| Crystal | Symmetry | Method | Density of states within about 0.2 eV of the Fermi energy [states/eV per atom] |
|---|---|---|---|
| TaPd2P2 | P-3m1 | MS-B86bl | 0.443 |